amorphous In-Ga mixed oxide with a molar In-to-Ga ratio of 1:5, Ga atom (neighbours O at 1.84, 1.92 and 2.02 Å; H at 1.58 Å; nearest metal Ga at 2.89 Å; 1.58 Å from the defect) at an O vacancy holding one H (charge -1; as H on metal; the missing O was bonded to 3 Ga; nearest metals Ga at 2.0 Å, Ga at 2.2 Å, Ga at 2.2 Å, Ga at 3.4 Å and In at 3.5 Å) / r2SCAN ΔSCF (remark: not checked against measurements; a learned potential made the glass; it may ionize in a larger cell; metals trap two of the electrons, and in HSE06 such forms are almost never as stable as charge +1; without the cell's charged background, about 0.2 eV higher per unit of positive charge) / core-level Ga 2p binding-energy shift (relative to its element's mean in the defect-free film) -0.02 eV
polar o-phase (Pca21) Hf₀.₅Zr₀.₅O₂ (111) layer between two grounded Pt (111) contacts, 6 cation planes thick, ordered alloy, fcc Pt strained to fit the film, abrupt single-domain model, polarization counted from cubic fluorite, polarized from bottom to top, with one O vacancy just under cation plane 3 from the bottom (by its place in the cubic fluorite), on a site that is fourfold in the bulk, one per 45 Å², neutral cell / LDA on r2SCAN+rVV10 geometries (remark: not checked against measurements; an electrode reconstructed; includes a local reversal of the film's polarization; includes a change in the film far from the defect; includes a slide or shear of the stack; includes the electrode's rearranging) / vacancy formation energy (relative to O2 at 0 K, uncorrected) 3.93 eV
zinc-blende SiGe in F4̄3m, #216, point defect Ru_{Si}, an ordered alloy, charge 0, atom: Ge with 1 Ru at 2.37 Å and 3 Si at 2.41 Å, 2.4 Å from the defect / HSE06 ΔSCF on r2SCAN geometries (remark: such values missed their lab check; metastable, as the same atoms form a lower defect; one k-point can split like atoms by about 0.3 eV) / core-level Ge 2p binding-energy shift (relative to the perfect crystal) -0.28 eV
the aqueous cleavage of the Si-N bond of Si(NH2)F2-N(SiH3)2 (a cluster model of silicon nitride) by F⁻ with NH4⁺, 3 further explicit waters, etchant at 1 mol/L, its parts already together, associative path / ωB97M-V/C-PCM//B3LYP-D4 (remark: this method missed its lab check; the change with temperature is unreliable; probably overstates the barrier, as another protonated group would leave first; counts from a minimum that may not be reached; ωB97M-V's Si-N barriers are far below those from measured etch rates) / log10 of the Eyring rate per bond in s⁻¹ (80 °C, 1 mol/L of preassociated etchant) 5.1